{"compound": "diamond cubic Si", "space_group": "Fd-3m", "system": "Au on Si's site next to C on Si's site, charge -1, spin 1, about C3v symmetry, nucleus: Si with 4 Si at 2.36 Å, 6.22 Å from the atom with the most spin, mean of 3 alike", "method": "PBEsol on HSE06 geometries", "net spin on the atom (in its Voronoi cell) [electrons]": 0.018}
{"compound": "alpha-aluminium oxide", "system": "lanthanum at the aluminum position, charge +2, spin 1, about C1 symmetry, nucleus: Al with 6 O at 1.84 to 1.98 Å, 1.88 Å from the atom with the most spin", "method": "PBEsol on HSE06 geometries", "net spin on the atom (in its Voronoi cell) [electrons]": -0.003}
{"compound": "β-Si3N4", "space_group": "P63/m", "system": "interstitial Ti, charge 0, spin 1, about Ci symmetry, nucleus: Si with 4 N at 1.73 to 1.74 Å, 3.47 Å from the atom with the most spin, mean of 2 alike, the higher in isotropic coupling's size of 2 such", "method": "DD-PBE0 on HSE06 geometries", "remark": "this charge is never the stable one", "net spin on the atom (in its Voronoi cell) [electrons]": 0.009}
{"compound": "4H-silicon carbide", "space_group": "No. 186", "system": "phosphorus at the carbon position adjacent to a hydrogen interstitial, 4H polytype, charge +1, spin 1/2, on the hexagonal site of C, about Cs symmetry, nucleus: Si with 4 C at 1.87 to 1.89 Å, 4.08 Å from the atom with the most spin, mean of 2 alike", "method": "DD-PBE0 on HSE06 geometries", "remark": "this charge is never the stable one", "net spin on the atom (in its Voronoi cell) [electrons]": 0.009}
{"compound": "zincblende gallium(III) phosphide", "space_group": "No. 216", "system": "gallium–phosphorus divacancy, charge -1, spin 1/2, about Cs symmetry, nucleus: Ga with 3 P at 2.31 to 2.32 Å, 4.21 Å from the atom with the most spin", "method": "HSE06 hybrid DFT", "remark": "this charge is never the stable one", "net spin on the atom (in its Voronoi cell) [electrons]": 0.153, "net s spin on the atom (in its PAW sphere) [electrons]": 0.005, "net p spin on the atom (in its PAW sphere) [electrons]": 0.062, "net d spin on the atom (in its PAW sphere) [electrons]": 0.002}
{"compound": "rutile titania", "space_group": "No. 136", "system": "oxygen vacancy, charge +1, spin 1/2, about Cs symmetry, nucleus: Ti with 6 O at 1.99 to 2.05 Å, with the most spin", "method": "PBEsol on HSE06 geometries", "remark": "the defect's images may have set the spin's place; its structure isn't quite that of the measured centre", "net spin on the atom (in its Voronoi cell) [electrons]": 0.401}
{"compound": "polar orthorhombic hafnium dioxide", "space_group": "No. 29", "system": "oxygen vacancy, charge -1, spin 1/2, on the O site with 4 Hf at a mean 2.18 Å, about C1 symmetry, nucleus: Hf with 6 O at 2.10 to 2.22 Å, 3.31 Å from the atom with the most spin", "method": "DD-PBE0 on HSE06 geometries", "remark": "the electron may be partly the host's own", "net spin on the atom (in its Voronoi cell) [electrons]": 0.172}
{"compound": "wurtzite zinc(II) oxide", "system": "copper at the zinc position adjacent to a zinc vacancy, charge -2, spin 1/2, about Cs symmetry, nucleus: Cu with 4 O at 1.82 to 2.08 Å, part of the defect and with the most spin", "method": "HSE06 hybrid DFT", "net spin on the atom (in its Voronoi cell) [electrons]": 0.762, "net s spin on the atom (in its PAW sphere) [electrons]": 0.018, "net p spin on the atom (in its PAW sphere) [electrons]": 0.005, "net d spin on the atom (in its PAW sphere) [electrons]": 0.729}
{"compound": "bixbyite indium sesquioxide", "system": "yttrium at the indium position, charge +1, spin 1/2, on the In site with 6 O at a mean 2.19 Å, about C2 symmetry, nucleus: Y with 6 O at 2.19 to 2.30 Å, part of the defect, 3.69 Å from the atom with the most spin", "method": "DD-PBE0 on HSE06 geometries", "net spin on the atom (in its Voronoi cell) [electrons]": 0.000}
{"compound": "α-quartz silicon dioxide", "system": "oxygen divacancy, charge +1, spin 1/2, about C1 symmetry, nucleus: Si with 4 O at 1.58 to 1.81 Å, part of the defect, 4.85 Å from the atom with the most spin", "method": "r2SCAN on HSE06 geometries", "remark": "this charge is never the stable one", "net spin on the atom (in its Voronoi cell) [electrons]": 0.000}
{"compound": "ordered Hf0.5Zr0.5O2", "space_group": "No. 7", "system": "carbon at the oxygen position adjacent to an oxygen vacancy, polar orthorhombic phase, Hf and Zr in alternate (001) planes, charge -1, spin 1/2, on the O site with 1 Hf and 2 Zr at a mean 2.11 Å and the O site with 2 Hf and 2 Zr at a mean 2.19 Å, about C1 symmetry, nucleus: Hf with 5 O at 2.08 to 2.21 Å and 1 C at 2.12 Å, 3.93 Å from the atom with the most spin", "method": "PBEsol on HSE06 geometries", "remark": "this charge is never the stable one", "net spin on the atom (in its Voronoi cell) [electrons]": 0.134}
{"compound": "rutile stannic oxide", "system": "silicon at the tin position, charge +1, spin 1/2, about C2v symmetry, nucleus: Sn with 6 O at 2.06 to 2.11 Å, 4.85 Å from the atom with the most spin", "method": "PBEsol on HSE06 geometries", "net spin on the atom (in its Voronoi cell) [electrons]": -0.001}